SnGaLi in No. 186 by HISS => calculated bandgap energy Eg from HISS 0.00 eV
cubic dicalcium stannide in No. 225 by HISS => calculated bandgap energy Eg from HISS 1.19 eV, calculated excess of the smallest direct bandgap over the fundamental bandgap at the HISS level 0.22 eV; vs lab value: Ca2Sn (PbCl2 type, Pnma): band gap 0.9 eV